Calculated properties

Q: What does r²SCAN give for MoAl5 in R-3c?
A: The density of states within about 0.4 eV of the Fermi level is 0.258 states/eV per atom.

Task: estimate the r²SCAN+rVV10 result for Ni₂Ge₃O₈ in C2/m, monoclinic.
Answer: largest spin moment on one atom 1.673 μB

Task: estimate the r²SCAN+rVV10 result for silver chromium thiophosphate (AgCrP₂S₆) in P2/c, monoclinic (remark: not the ground state).
Answer: largest spin moment on one atom 2.885 μB

Q: What does r²SCAN+rVV10 give for the neutral point defect Zn_Tl in TlZnCl₃ in Cc, monoclinic (30-atom cell) (remark: doubtful: it relaxed to a cell whose proportions differ from the given one's by over 8%)?
A: The net spin moment of the cell is 1 μB and the largest spin moment on one atom is 0.365 μB.

Q: What does r²SCAN+rVV10 give for the point defect Ir_Ti in 1T-titanium diselenide in P3̄m1, trigonal (1 in 9)?
A: The lattice constant a is 3.514 Å, the lattice constant c is 6.110 Å, the mean distance from the doped site to its 6 nearest neighbours is 2.531 Å and the change in volume per atom is -1.176 %.

Q: What does r²SCAN give for AuCuNi₃Sn₂ in P1, triclinic?
A: The lattice constant a is 3.944 Å, the lattice constant b is 5.133 Å and the lattice constant c is 6.205 Å.

Q: What does HISS+SOC give for a thin film exposing the (100) face of ordered Ca₃Ga₀.₅Al₀.₅ (about 13 Å thick ({110} on the underlying tetragonal axes), with Cd for the outermost Al)?
A: The calculated band gap is 0.00 eV.

Task: estimate the TASK result for a sheet of SnS2 in R-3m (3 layers).
Answer: electron affinity 4.86 eV
When SnS2 (P-3m1) is measured, the electron affinity is 4.2 eV.

Task: estimate the GGA-PBEsol result for the point defect Cl_Te (site 2 of 2) in scandium monotelluride (ScTe) in P6₃/mmc, hexagonal (1 in 16).
Answer: density of states within about 0.4 eV of the Fermi level 0.708 states/eV per atom

Task: estimate the HSE result for a thin film exposing the (101) face of Sc₅Cu₄Al (about 13 Å thick ({510} on the underlying cubic axes)).
Answer: calculated band gap 0.00 eV

Task: estimate the GGA-PBEsol result for a (1 0 1)-oriented BaZnSe₂ surface in P4₂/m, tetragonal (4.3 Å film).
Answer: electron affinity 2.94 eV

Task: estimate the r²SCAN result for the point defect Ni_Fe in FePd₇ in Fm3̄m, cubic (1 in 4).
Answer: density of states within about 0.4 eV of the Fermi level 1.049 states/eV per atom, spin polarisation near the Fermi level -49.81 %, net spin moment of the cell 22.34 μB and largest spin moment on one atom 3.634 μB

Task: estimate the r²SCAN result for a neutral Sb-on-Pd antisite (site 2 of 3) in Pd5Cu2Sb in Fmmm (32-atom cell).
Answer: density of states within about 0.4 eV of the Fermi level 0.430 states/eV per atom

Q: What does r²SCAN+rVV10 give for the point defect Sn_Bi in KBiO₂ in C2/c, monoclinic (1 in 8)?
A: The substitution energy is 0.09 eV.

Task: estimate the SOGGA result for V2AlC MAX phase in P63/mmc.
Answer: density of states within about 0.4 eV of the Fermi level 0.526 states/eV per atom

Q: What does DFT-LDA give for vanadium dioxide (VO₂) in I4/m, tetragonal?
A: The net moment is 0.33 μB/atom.

Task: estimate the GGA-PBEsol result for the point defect Pt_Ni (site 2 of 5) in Co₃Ni₅Cu₂ in P3m1, trigonal (6.67% Pt).
Answer: density of states within about 0.4 eV of the Fermi level 1.077 states/eV per atom, spin polarisation near the Fermi level -63.50 %, net spin moment of the cell 24.11 μB and largest spin moment on one atom 1.748 μB

Q: What does r²SCAN give for the (10-10) surface of Hf2GaN in P63/mmc (8.3 Å film)?
A: The surface energy is 2.39 J/m2.

Task: estimate the PET-MAD-S 1.6+D3(BJ) (machine-learned potential) result for a 2D sheet of RhClI₂ in C2/m, monoclinic (2 layers).
Answer: cleavage energy 0.27 J/m2

Task: estimate the MACE-MPA-0+D3(BJ) (machine-learned potential) result for KLiMgO₂ in C2/m, monoclinic.
Answer: volume 13.0 Å³/atom

Q: What does r²SCAN give for the (100) surface of La3Cu2Sn2 in Immm (8.8 Å film)?
A: The surface energy is 1.07 J/m2.

Task: estimate the MS-B86bl result for U2Ni2Sn in P4/mbm.
Answer: density of states within about 0.4 eV of the Fermi level 1.803 states/eV per atom, spin polarisation near the Fermi level 36.20 % and largest spin moment on one atom 0.835 μB

Q: What does DFT-LDA give for the point defect Mn_Ni (site 2 of 5) in Ni₁₂Sn₃Sb in P4/mmm, tetragonal (8.33% Mn)?
A: The density of states within about 0.4 eV of the Fermi level is 0.777 states/eV per atom, the spin polarisation near the Fermi level is -2.33 %, the net spin moment of the cell is 2.688 μB and the largest spin moment on one atom is 3.158 μB.

Task: estimate the WC result for a (1 0 0)-oriented Sr₂Pd₂Ag surface in P4/mbm, tetragonal (18.5 Å film) (remark: doubtful: it includes the strain energy of another functional's geometry).
Answer: surface energy 0.98 J/m2

Task: estimate the r²SCAN+rVV10 result for Y₂Ni₂O₅ in P4₂/m, tetragonal.
Answer: volume 11.3 Å³/atom

Task: estimate the HSE result for Al substituting for Ga in Ti6ZnGa in Pm-3 (1 in 4).
Answer: density of states within about 0.4 eV of the Fermi level 0.739 states/eV per atom

Q: What does r²SCAN give for a (0 1 0)-oriented VMo₃ surface in Immm, orthorhombic (8.7 Å film)?
A: The surface energy is 3.02 J/m2.

Q: What does PET-MAD-S 1.6+D3(BJ) (machine-learned potential) give for the point defect In_Zr in K₂SnZrSe₄ in P2/m, monoclinic (1 in 4)?
A: The substitution energy is 2.78 eV.

Q: What does B3PW91 give for Ag₃AuSn₂S₄Te₂ in P1, triclinic?
A: The calculated band gap is 1.87 eV.

Task: estimate the GGA-PBEsol result for Mg2CdY3Cu3 in Amm2.
Answer: bulk modulus 70 GPa

Task: estimate the HSE result for a (112̄0)-oriented Hf₂NiCu₃Al₂ surface in P3m1, trigonal (6.2 Å film) (remark: doubtful: it includes the strain energy of another functional's geometry).
Answer: surface energy 2.04 J/m2

Q: What does r²SCAN give for Ba₂Cu₂S₃O in Fmmm, orthorhombic?
A: The volume is 22.2 Å³/atom.